{"compound": "Ti3IrS6", "space_group": "R-3", "method": "r²SCAN", "avg. Im ε_inter for λ from 800 to 2500 nm": 25}